At the MACE-MPA-0 (machine-learned potential) level, InAg6 in #12 (remark: without LO-TO splitting) shows a highest zone-center phonon of 130 cm⁻¹.

According to HSE, GaRuAl in #47 has a calculated band gap of 0.0 eV.

At the rVV10 level, Ge2S2SeTe in #156 shows a density of states within about 0.2 eV of the Fermi level of 0.424 states/eV per atom, a shear modulus (Hill average) of 11.87 GPa, a Young's modulus (Hill average) of 32.29 GPa, an elastic constant C11 of 87.89 GPa, an elastic constant C12 of 56.80 GPa and an elastic constant C13 of 15.68 GPa.

At the HSE level, ZnBe2SSe2 in #36 shows a calculated band gap of 4.2 eV.

According to CAM-B3LYP, ZnHgTi2O6 in R3 (remark: doubtful: the cell and its end members may not have kept one structure) has an energy of mixing from ZnTiO3 and HgTiO3 in the R-3 structure of 19.45 meV/atom.

At the r²SCAN+SOC level, RuW2Ta2 in #12 shows a volume of 16 Å³ per atom.

According to MACE-MPA-0 (machine-learned potential), Cu2MgGeTe4 in #121 ((001)-plane biaxial strain: +1.5%) (remark: without LO-TO splitting) has a highest zone-center phonon of 221 cm⁻¹.

According to PET-OMAD-S (machine-learned potential), rock-salt SrO ((110)-plane biaxial strain: -1.2%) has an energy relative to the unstrained cell of 2.769 meV/atom and a mean in-plane stress, positive in tension of -2.221 GPa.

At the r²SCAN level, K2FrI2Br in #8 shows a density of 3.751 g/cm³, a mean distance to the nearest neighbour of 3.510 Å, a lattice constant a of 26.77 Å, a lattice constant b of 5.063 Å, a lattice constant c of 8.778 Å and a β of the conventional cell of 109.1 °.

At the r²SCAN+SOC level, Ti4Si3Pd in P4/mmm shows a density of states within about 0.2 eV of the Fermi level of 0.647 states/eV per atom.

According to SevenNet-0 (machine-learned potential), Ga7PSb6 in #119 has a shear modulus (Hill average) of 17.37 GPa, a Young's modulus (Hill average) of 46.04 GPa, an elastic constant C11 of 67.80 GPa, an elastic constant C12 of 28.34 GPa, an elastic constant C13 of 34.87 GPa and an elastic constant C33 of 63.89 GPa.

At the HSE level, GaBP2 in #156 (+2% [1-100] uniaxial strain, lateral dimensions fixed) shows a calculated band gap of 1.0 eV.

According to r²SCAN, Al3TiRu2 in #38 has a formation energy of -0.7 eV per atom.

According to HSE, TaNb3VN5 in P3m1 has a density of states within about 0.2 eV of the Fermi level of 0.031 states/eV per atom.

At the WC level, Sc3RuPt2 in P4/mmm shows a volume of 17 Å³ per atom.

At the HSE level, AlAuCaSr in #38 shows a calculated band gap of 0.0 eV.

According to GGA-PBEsol, Na8Se3S in #221 has a mean electronic relative permittivity of 3.868, a mean lattice thermal conductivity at 300 K of 3.269 W/(m K), a mean lattice thermal conductivity at 300 K with a single isotope of each element of 3.294 W/(m K), a long-wavelength refractive index (mean over directions) of 1.967 and a birefringence (extraordinary less ordinary index) of 0.000.

At the WC level, TiCr2 in Fd-3m (+3.38% shear strain between [001] and [110]) shows a density of states within about 0.2 eV of the Fermi level of 0.555 states/eV per atom.

According to HSE, YCaC4 in #65 (+3% [001] uniaxial strain, lateral dimensions fixed) (remark: without LO-TO splitting) has a highest zone-center phonon of 1869 cm⁻¹.

According to r²SCAN+D3(BJ)-ATM, VCsOBrCl3 in #1 (remark: doubtful) has an electron effective mass of 3.04 electron masses.

According to r²SCAN, Zn5SSe4 in #160 ((11-20)-plane biaxial strain: +2.4%) has a lowest optical phonon at the zone centre (negative if imaginary) of 39.36 cm⁻¹.

According to SevenNet-0+D3(BJ) (machine-learned potential), Th3Se3H3IBr2 in Cm has a formation energy of -1.5 eV per atom.

At the r²SCAN level, β1-AlCu3 (ε_[001] = +1%, uniaxial) shows a lowest optical phonon at the zone centre (negative if imaginary) of 162.2 cm⁻¹.

According to PET-MAD-S 1.6 (machine-learned potential), In2Ge2ScGaTe6 in #5 has a lowest optical phonon at the zone centre (negative if imaginary) of -63.81 cm⁻¹.

At the BEEF-vdW level, Pb2KRbS3 in #8 shows a formation energy of -0.8 eV per atom.

At the HSE level, Cd2MgS2Te in #156 (under 3 GPa pressure) shows a lattice constant a of 4.188 Å, a lattice constant c of 10.37 Å, a density of 4.649 g/cm³, a mean distance to the nearest neighbour of 2.537 Å, a shortest distance from Te to its first shell of neighbours of 2.719 Å and a longest distance from Te to its first shell of neighbours of 2.739 Å.

At the vdW-DF3-opt1 level, Nb2TiZrN4 in #25 shows a calculated band gap of 0.0 eV.

According to SCAN0, InAuScLi in #216 has a calculated band gap of 1.1 eV.

According to HSE06+D3(BJ), La2CCl2 in #164 has a lowest optical phonon at the zone centre (negative if imaginary) of -97.81 cm⁻¹.

At the HSE level, MgCuAs in #186 shows a bulk modulus of 61 GPa.

At the EAM (force field) level, AgNi3Co2 in #123 ((001)-plane biaxial strain: -1.5%) shows a volume of 12 Å³ per atom.

At the PBEsol+SOC level, Ru4Mo3Nb in #187 shows a density of states within about 0.2 eV of the Fermi level of 0.962 states/eV per atom.